Calculated properties

Cd2Si2As3N in C2 was studied in DFT-HSE06 (remark: doubtful: it includes the strain energy of another functional's geometry), where its energy of mixing from CdSiAs2 and CdSiN2 in the I-42d structure equals 108.0 meV/atom.